Computed values

Calculations on a surface Zn atom (bonded to 3 O, and to F of the adsorbate; 0.1 Å above the adsorbate-free surface's top heavy atom; Zn-O 1.96 to 2.09 Å, Zn-adsorbate F 1.90 Å) beside reacted NF3 (split into FN (on O) and 2 × F (on Zn)) on ZnO(10-10) (wurtzite, clean surface) (at a coverage of 0.75/nm²) with r²SCAN ΔSCF on r²SCAN+rVV10 geometries (remark: its lab check passed, but had no case like this; other products may be lower) yield a ΔBE(Zn 2p3/2) vs. the substrate peak of 0.73 eV, an initial-state contribution to the substrate-referenced zinc 2p3/2 binding-energy shift of 0.35 eV and a final-state (screening) contribution to the Zn 2p3/2 binding energy shift from the substrate line of 0.38 eV.